{"compound": "the reaction SiHBr3* → SiHBr2* + Br* on Si-terminated Mo5Si3(110)", "method": "harmonic transition-state theory on RPBE//rev-vdW-DF2", "remark": "the reactant is unbound in this method, so this means little", "log10 of the forward rate constant in s⁻¹ (200 °C)": 7.8, "log10 of the forward rate constant in s⁻¹ (300 °C)": 8.6, "log10 of the forward rate constant in s⁻¹ (400 °C)": 9.2}
{"compound": "(01-12) InF3 surface", "system": "ligand transfer F* + SOCl2 → Cl* + SOFCl, which hands Cl to a top In atom (originally bonded to 6 F), 1.17 nm^2 surface supercell", "method": "transition-state theory on r2SCAN+rVV10", "remark": "this method missed its lab check on barriers; the barrier may be largely the molecule's release from another site", "log10 of the rate of crossing the barrier in s⁻¹ (from the gas at 1 Torr, per free site, 150 °C)": 1.6, "log10 of the rate of crossing the barrier in s⁻¹ (from the gas at 1 Torr, per free site, 250 °C)": 1.5, "log10 of the rate of crossing the barrier in s⁻¹ (from the gas at 1 Torr, per free site, 350 °C)": 1.5, "log10 of the rate constant of crossing the barrier in s⁻¹ (from the adsorbed state, 150 °C)": 7.2, "log10 of the rate constant of crossing the barrier in s⁻¹ (from the adsorbed state, 250 °C)": 8.4, "log10 of the rate constant of crossing the barrier in s⁻¹ (from the adsorbed state, 350 °C)": 9.2}
{"compound": "clean Ge(100)-p(2×2) (buckled dimers) + 3.1 HF/nm²", "system": "recoil ejection of GeF from the surface, center-of-mass impulse on GeF along the outward normal, with its Ge atom 1.66 Å below the highest atom and 3 Ge-Ge bonds to the substrate, cell area 1.28 nm², T = 0 K", "method": "PBEsol on r2SCAN geometries", "remark": "the same calculation in r2SCAN missed its lab check on differences between elements' cohesive energies", "frozen-atom removal energy (to take neutral GeF far away with every atom frozen) [eV]": 5.02}
{"compound": "amorphous HfO2 on amorphous SiO2", "system": "interstitial O (charge -2; 1.4 Å into the amorphous SiO2 from the interface; nearest its centre are O at 0.0 Å, Si at 1.6 Å and Hf at 2.0 Å) in a stack", "method": "PBEsol on HSE06 geometries", "remark": "atoms' shifts narrowly missed their lab check; one small model of the interface; includes a wider rearrangement of the stack", "initial-state O 1s binding-energy shift caused by the defect (mean over 2 atoms 3.5 Å from the defect's centre) [eV]": -0.25, "initial-state Hf 4f binding-energy shift caused by the defect (one atom 3.8 Å from the defect's centre) [eV]": -0.32, "initial-state Si 2p binding-energy shift caused by the defect (one atom 4.0 Å from the defect's centre) [eV]": -0.49}
{"compound": "hydroxylated (101) face of α-cristobalite SiO2 with 4.9 OH nm⁻² present as single silanols", "system": "band of the skeletal bend at C bonded to three C and Ru (the 3rd highest in wavenumber of 4 such; 2 modes per cell) at the reacting site after the step O-H* + Ru(EtCp)(dmpd) → O-Ru(dmpd)* + EtCpH (dmpd = 2,4-dimethylpentadienyl), supercell cross-section 1.6 nm²", "method": "GGA-PBEsol", "remark": "such values missed their lab check in r2SCAN+rVV10; the product may have lower forms", "harmonic wavenumber (intensity-weighted mean) [cm-1]": 535}
{"compound": "non-defect Si-O bond near the interface of a-SiO2 covered by a-Al2O3", "system": "0.4 Å into the amorphous Al2O3 from interface 1, total charge 0, reaction: among the atoms of Si-O + a free H atom, a step that breaks Al-O, Al-O and Al-O and forms Al-O and O-H", "method": "r²SCAN", "remark": "one path at one site in one model; not checked against measurements", "reaction energy (final less initial state) [eV]": 1.22}
{"compound": "Zn replacing Si near the interface of an amorphous SiO2 layer on amorphous InGaZnO4", "system": "0.5 Å into the amorphous SiO2 from interface 2, at a site bonded to 4 O, Fermi level at the VBM of amorphous InGaZnO4, against hcp Zn and Si", "method": "HISS", "remark": "one site in one model; includes a wider rearrangement of the stack; not converged with the cell's size; a hybrid's energy for a metal is a doubtful reference; not checked against measurements", "formation energy (charge -1) [eV]": 9.24, "formation energy (charge -2) [eV]": 11.25}
{"compound": "tetragonal perovskite TiBaO3", "system": "Au_Ti center, Δμi = 0 for all elements, relative to the elemental phases", "method": "r2SCAN with HSE06 band edges", "remark": "the perfect host is probably unstable at 0 K; not checked against measurements", "formation energy with Fermi level in mid gap [eV]": 10.71, "most stable charge with Fermi level in mid gap [e]": -1}
{"compound": "HfZrO4", "space_group": "Pc", "system": "Al on Zr's site next to Ti on Hf's site, polar orthorhombic phase, Hf and Zr in alternate (001) planes, charge -1", "method": "r²SCAN", "Bader charge of Zr (one atom 2.9 Å from the defect's centre) [e]": 2.67, "Bader charge of Hf (one atom 3.0 Å from the defect's centre) [e]": 2.66, "Bader charge of O (one atom 3.0 Å from the defect's centre) [e]": -1.30, "Bader charge of O (one atom 3.2 Å from the defect's centre) [e]": -1.30, "Bader charge of O (one atom 3.4 Å from the defect's centre) [e]": -1.39, "Bader charge of O (one atom 3.7 Å from the defect's centre) [e]": -1.41}
{"compound": "amorphous In-Zn-O with In:Zn = 1:3", "system": "O atom (bonded to 1 In and 3 Zn; 3.20 Å from the defect) at an O vacancy holding one H (charge +1; as H on metal; the missing O was bonded to 4 Zn; nearest metals Zn at 1.9 Å, Zn at 2.0 Å, Zn at 2.1 Å, Zn at 2.7 Å and Zn at 3.4 Å)", "method": "HSE06 on r2SCAN geometries", "remark": "such values missed their lab check; a learned potential made the glass", "quadrupole coupling C_Q of ¹⁷O [MHz]": -1.81}
{"compound": "monoclinic HfO2(001) hydroxylated to 7.6 bridged OH groups/nm²", "system": "surface O atom (bonded to Mo of the adsorbate; 4.3 Å above the adsorbate-free surface's top heavy atom) beside reacted MoF6 (split into F5MoO (with O from the slab, on Hf) and F (on Hf)), θ = 0.95 nm⁻²", "method": "r2SCAN ΔSCF on r2SCAN+rVV10 geometries", "remark": "its lab check passed, but had no case like this; other products may be lower", "initial-state part of the O 1s shift (relative to the substrate's own line) [eV]": 1.83}
{"compound": "SiGe (F-43m) with V on 6.25% of the Si sites (1.5×10²¹ cm⁻³)", "system": "ordered alloy, periodic array of neutral dopants, at the undoped r2SCAN lattice, no spin-orbit coupling", "method": "LAK on r2SCAN geometries", "remark": "not checked against measurements; one dopant per cell can't show mixed charge states", "number of free holes per dopant": 1}
{"compound": "AsH3 on hydroxyl-covered β-Ga2O3(010), terminal OH density 5.8 nm⁻², bridging OH density 5.8 nm⁻²", "system": "adsorbed without dissociation, 0.73/nm²", "method": "RPBE-D3//r2SCAN+rVV10", "remark": "not checked against measurements", "adsorption energy (negative if bound) [eV]": -0.32}
{"compound": "Pd at the Σ9 (114)[1-10] symmetric tilt grain boundary in fcc Cu", "system": "substituting on the most open Cu site, one solute atom per 1.08 nm²", "method": "r²SCAN", "remark": "this method missed its lab check", "segregation energy from a substitutional site in bulk Cu (negative if bound) [eV]": -0.33}
{"compound": "GaN (000-1) face covered with adsorbed hydrogen", "system": "neutral Sc atom on Ga's site, three-quarters of the surface atoms H-terminated, A = 1.05 nm² per cell", "method": "RPBE//r2SCAN+rVV10", "remark": "r2SCAN+rVV10 missed its lab check", "segregation energy from the sixth atomic layer to the second atomic layer (negative if favourable) [eV]": 0.00, "segregation energy from the sixth atomic layer to the fourth atomic layer (negative if favourable) [eV]": -0.02}
{"compound": "atomic P adsorbed on the Al/Cu-terminated (001) surface of η2-CuAl (axis setting b < c < a)", "system": "cell cross-section 1.23 nm^2", "method": "RPBE//rev-vdW-DF2", "remark": "not checked against measurements; the surface itself rearranges; may be far too high, as forms that rebuild the surface were set aside", "mean formation energy per adsorbate (10.6 per nm², against PH3(g) and H2(g)) [eV]": -0.21, "mean formation energy per adsorbate (13.0 per nm², against PH3(g) and H2(g)) [eV]": -0.09}
{"compound": "Al2Pt", "space_group": "No. 225", "system": "freestanding 1.08-nm-thick (100)-oriented thin film, atomic layers: 7, termination: Al on both faces", "method": "RPBE on rescaled r2SCAN geometries", "remark": "this method missed its lab check on elements' work functions", "work function [eV]": 3.84}
{"compound": "4H-SiC", "space_group": "P63mc", "system": "Mg on Si's site next to P on C's site, 4H polytype, charge +1, nearly C3v symmetry, local vibrational mode: the highest of 3, mostly of atoms other than the defect's Mg, 2-fold degenerate, in a phonon gap", "method": "r²SCAN", "remark": "its lab check passed, but had no case like this; the ground state's spin is unsure", "harmonic wavenumber [cm-1]": 716, "harmonic wavenumber (96-site cell, one k-point) [cm-1]": 716}
{"compound": "wurtzite ZnO", "space_group": "P63mc", "system": "Re on Zn's site, charge +3, spin 1, about C3v symmetry, nucleus: O with 3 Zn at 1.98 to 1.99 Å and 1 Re at 2.10 Å, 2.1 Å from the atom with the most spin", "method": "r2SCAN on HSE06 geometries", "remark": "in a test radical the isotropic part was over 25% off the all-electron value", "isotropic ¹⁷O hyperfine coupling a [MHz]": -1.32, "axial ¹⁷O hyperfine coupling b (A∥ = a + 2b) [MHz]": 1.34}
{"compound": "C", "space_group": "Fd-3m", "system": "Be on C's site next to a vacancy of C, charge -1, spin 1/2, about Cs symmetry, nucleus: C with 4 C at 1.51 to 1.55 Å, 1.51 Å from the atom with the most spin", "method": "HSE", "principal ¹³C hyperfine value (smallest in size) [MHz]": -15.9, "principal ¹³C hyperfine value (middle in size) [MHz]": -18.7, "principal ¹³C hyperfine value (largest in size) [MHz]": -19.5, "core-polarization part of the isotropic ¹³C hyperfine coupling [MHz]": 2.13}
{"compound": "amorphous In-Zn-O with In:Zn = 5:1", "system": "Zn atom (bonded to 3 O; to 4 O without the defect; 1.93 Å from the defect) at an O vacancy with one H 2.8 Å away (charge -1; as H on metal; the missing O was bonded to 2 In and 1 Zn; the metals nearest to the vacant site are In at 1.8 Å, Zn at 1.9 Å, In at 2.5 Å, Zn at 2.7 Å and In at 3.6 Å)", "method": "r²SCAN", "remark": "such values missed their lab check; a learned potential made the glass; it may ionize in a larger cell; metals trap two of the electrons, and in HSE06 such forms are almost never as stable as charge +1", "quadrupole coupling C_Q of ⁶⁷Zn [MHz]": 9.2, "field-gradient asymmetry η": 0.56}
{"compound": "AlN", "system": "Hf_Al-H_i pair, charge -1, spin 1/2, about C1 symmetry, nucleus: Al with 4 N at 1.87 to 1.90 Å, 5.25 Å from the atom with the most spin", "method": "r2SCAN on HSE06 geometries", "remark": "rough, as it's sensitive to the k-mesh; the isotropic part lacks core polarization", "isotropic ²⁷Al hyperfine coupling a [MHz]": 34.3, "axial ²⁷Al hyperfine coupling b (A∥ = a + 2b) [MHz]": 1.24}
{"compound": "BN", "space_group": "No. 216", "system": "O_N-H_i pair, charge +1, spin 1/2, about C3v symmetry, nucleus: N with 4 B at 1.54 to 1.57 Å, 4.54 Å from the atom with the most spin, mean of 3 alike", "method": "r2SCAN on HSE06 geometries", "remark": "this charge is never the stable one; in a test radical the isotropic part was over 25% off the all-electron value", "isotropic ¹⁴N hyperfine coupling a [MHz]": 3.98, "axial ¹⁴N hyperfine coupling b (A∥ = a + 2b) [MHz]": 0.52}
{"compound": "amorphous In-Zn oxide (In:Zn = 2:1)", "system": "O atom (bonded to 2 In and 1 Zn; 3.87 Å from the defect) at an O vacancy (charge +2; the missing O was bonded to 3 In and 1 Zn; nearest metals In at 2.0 Å, Zn at 2.4 Å, In at 2.5 Å, In at 2.6 Å and Zn at 3.2 Å)", "method": "HSE06 on r2SCAN geometries", "remark": "such values missed their lab check; a learned potential made the glass", "quadrupole coupling C_Q of ¹⁷O [MHz]": 5.23}